DFT results

Compound, Space group, Case, Functional, Remark, Result, measured
Li3Zn2Sn4, P63/mmc, -, r²SCAN, -, volumetric mass density 5.34 g/cm^3; formation energy with respect to competing phases -12 meV per atom; cohesion energy 2.58 eV atom⁻¹; total density of states (TDOS) at EF 0.20 per eV per atom, -
half-Heusler HfCoBi(100) slab, F-43m, no spin, r²SCAN, may be polar, specific surface energy 2.0 J m-2, -
BaPt, Fm-3m, -, HSE, -, electronic part of the relative permittivity (εel) 13.14; min ω_opt(Γ) 69 cm⁻¹; max. Gamma-point phonon frequency (incl. LO/TO splitting) 101 cm⁻¹, -
scheelite LiLuF4, -, temperature: 300, HSE, -, "lattice thermal conductivity along the c axis at room temperature (BTE, HSE06) 5.45 W/m-K", "thermal conductivity 6.3 W/(m K) (single crystal, along c, 298 K, laser flash)"
siliceous ferrierite (SiO2), Immm, -, "at 0 K, the Pockels tensor", -, largest linear electro-optic coefficient at constant strain 0.00 pm/V; largest clamped electro-optic figure of merit n³r/ε with ε along the field 0.00 pm/V; maximum clamped electro-optic figure of merit n³r 0.0 pm/V, -
HfZr2TiPt4, Cm, -, r²SCAN, -, bulk modulus B0 181 GPa, -
NaBi3, Pm-3m, -, r2SCAN+rVV10, -, shear modulus μ 7 GPa; elastic modulus (E) 20 GPa, -
Pb4Cu2O5, C2/c, -, r2SCAN+U, -, atomic volume 19 Å^3/atom, -